compound, symmetry, theory, result
Rb2Np3IrO12, R-3m, r2SCAN, nearest neighbours (Ir–O) 1.96 Å; nearest neighbours (Np–O) 2.00 Å; nearest neighbours (Rb–O) 3.33 Å
BaSr2As, R3m, r²SCAN+rVV10, elastic constant (C11) 35.2 GPa; elastic constant (C12) 12.6 GPa; elastic constant (C13) 6.5 GPa; elastic constant (C33) 22.2 GPa; elastic constant (C44) 5.2 GPa; elastic constant (C14) -1.5 GPa
ZrCu2Ga3, Cmmm, r2SCAN, reflectance (450 nm) 52 %; reflectance (550 nm) 51 %; reflectance (633 nm) 50 %; reflectance (650 nm) 49 %
Y4PtAg3, Pmm2, r2SCAN, states at the Fermi level per eV per atom of its element (Y 4d) 0.95; states at the Fermi level per eV per atom of its element (Pt 5d) 0.092; states at the Fermi level per eV per atom of its element (Ag 4d) 0.037
Ba2La3Te6, C2/m, r²SCAN+rVV10, resistivity times mean free path along worst axis 55.5 ×10⁻¹⁶ Ω m²
In2CrZr2S6, C2/m, r2SCAN, hole mass (along b) 0.82 m_e; hole mass (along c) 1.4 m_e; hole mass (normal to the bc plane) 4.3 m_e
Ca2LaIn3, Cmmm, r2SCAN, unscreened plasma energy of free electrons 3.63 eV; least unscreened plasma energy over polarisations 3.50 eV; lowest plasmon 11.45 eV; plasmonic quality −ε1/ε2 at 633 nm 0.32; sunlight absorbed by an opaque piece 38 %; daylight through a 10 nm film 25 %
Na2AgBi, Cmcm, r²SCAN+rVV10, formation energy -0.3 eV per atom
MgZn2O3, Imm2, r2SCAN, bulk over shear modulus 3.20; longitudinal sound speed 6.47 km/s; transverse sound speed 3.04 km/s; mean sound speed 3.42 km/s; Debye temperature 447 K; minimum lattice thermal conductivity 1.3 W/(m K)
InAlWO6, P-31c, r2SCAN, shear modulus 89.1 GPa; Young's modulus 231 GPa; Poisson ratio 0.29; density 7.09 g/cm³; hydrostatic bulk modulus 182 GPa; universal anisotropy index 0.23
Ti2Co, Cmcm, r2SCAN, field gradient Vzz (Co) 1.61 ×10²¹ V/m²; field gradient's asymmetry (Co) 0.33; quadrupole coupling size (Co) 16.4 MHz; highest NQR line (Co) 3.47 MHz
C4H3N3O4, P21/c, r2SCAN, r2SCAN gap without the coupling 2.91 eV